First-principles data

monoclinic Ir3Zn7 (110) surface (C2/m), 14.7 Å thick film by GGA-PBEsol → work function 4.41 eV
trigonal LaAu2AgAl2 (10-10) surface (P-3m1), 11.5 Å thick film by DFT-LDA → work function 4.53 eV
tetragonal ZrPS (100) surface (P4/nmm), 7.1 Å thick film by GGA-PBEsol → work function 4.50 eV
VPtB (Cmcm), (001) surface, 4.4 Å film by r²SCAN+SOC → work function 4.92 eV
hexagonal Y3CuAl3Si2 (10-10) surface (P-62m), 17.8 Å thick film by DFT-LDA → work function 3.15 eV
Ru4Ni (Immm), (001) surface, 19.6 Å film by HSE → work function 4.39 eV
Zr8CN2 (C2/m), (010) surface, 11.5 Å film by r²SCAN+D3(BJ) → work function 3.01 eV
tetragonal ScZr4Co5 (101) surface (P4/mmm), 9.2 Å thick film by r²SCAN → work function 3.66 eV
monoclinic Mg2HfZr3N6 (010) surface (C2/m), 4.8 Å thick film by r²SCAN → work function 2.67 eV
ZrCu2Si2 (I4/mmm), (100) surface, 5.6 Å film by r²SCAN → work function 4.54 eV
tetragonal RuPtNi2Al2 (110) surface (P4mm), 9.9 Å thick film by r²SCAN-L → work function 4.86 eV
tetragonal BaPdSi3 (100) surface (I4mm), 8.7 Å thick film by HSE → work function 3.57 eV
Y3PTe2, slab cut parallel to the (10-10) plane, ~11 Å thick, indexed on the ordered crystal's axes by r²SCAN → work function 3.48 eV
tetragonal FeCo2Pt3Ni2 (110) surface (P4mm), 3.8 Å thick film by r²SCAN → work function 5.02 eV
tetragonal Sc4ZrNi5 (101) surface (P4/mmm), 6.1 Å thick film by HSE → work function 3.80 eV
tetragonal ThFe2Si2 (100) surface (I4/mmm), 4.0 Å thick film by GGA-PBEsol → work function 4.24 eV
TiTaWAl (P4mm), (110) surface, 6.9 Å film by MS-PBEl → work function 4.64 eV
cubic PuRu (110) surface (Pm-3m), 7.0 Å thick film by PBEsol+SOC (remark: doubtful) → work function 3.34 eV
tetragonal WCo2Ni (100) surface (I-4m2), 3.5 Å thick film by r²SCAN → work function 4.60 eV
tetragonal HfPd2Si2 (100) surface (I4/mmm), 5.8 Å thick film by vdW-DF3-opt1 → work function 4.76 eV
tetragonal SrAg2GeSi (100) surface (I4mm), 8.7 Å thick film by GGA-PBEsol → work function 3.87 eV
hexagonal Zr2PtPdGa2 (11-20) surface (P-6m2), 8.9 Å thick film by r²SCAN+SOC → work function 4.57 eV
IrTe5, slab cut parallel to the (010) plane, thickness of about 8 Å, with substitution of the outermost Te by S by r²SCAN → work function 5.32 eV
monoclinic CoNi2Se4 (010) surface (C2/m), 9.0 Å thick film by OFR2 → work function 4.98 eV